HSE06 hybrid DFT run on monoclinic Ca3Mg7Ag4 (C2/m), neutral Vac_Mg (site 3 of 4), pure-element reservoirs, 42-atom supercell (remark: doubtful: it includes the strain energy of another functional's geometry) finished: defect formation energy = 0.93 eV
rVV10 run on trigonal Hf5Se7Te3 (P3m1), neutral Vac_Te (site 1 of 3), pure-element reservoirs, 45-atom supercell finished: defect formation energy = 2.64 eV
PET-OMat-S (machine-learned potential) run on tetragonal Ni3Au4 (I4/mmm), neutral Vac_Ni (13-fold site), 35-atom cell, Ni-rich growth conditions finished: defect formation energy = 0.65 eV
mBEEF run on LaAu5Ga2Sn (P4/mmm), neutral Sn vacancy, 36-atom cell, from the pure elements (remark: doubtful: it includes the strain energy of another functional's geometry) finished: defect formation energy = 0.70 eV
PET-OMat-S (machine-learned potential) run on orthorhombic Y2Sc4InN7 (Imm2), neutral Vac_N (site 4 of 7), pure-element reservoirs, 28-atom supercell finished: defect formation energy = 3.58 eV
r2SCAN meta-GGA run on tetragonal Zr3Ru4Ga (P4/mmm), neutral Vac_Ga, pure-element reservoirs, 32-atom supercell finished: defect formation energy = 3.36 eV
MACE-MPA-0 (machine-learned potential) run on TaNbCo4 (P-6m2), neutral Ta vacancy, 36-atom cell, from the pure elements finished: defect formation energy = 2.66 eV
HSE06 hybrid DFT run on tetragonal ScTi2Al4 (I4/mmm), neutral Ti_Sc, pure-element reservoirs, 28-atom supercell (remark: doubtful: it includes the strain energy of another functional's geometry) finished: defect formation energy = 0.84 eV